Calculated properties

CePd4Al4 (P4/nmm) by r²SCAN -> average volume per atom 17.0 Å³ per atom
CuScW2O8 (P1) by r²SCAN -> average volume per atom 11.8 Å³ per atom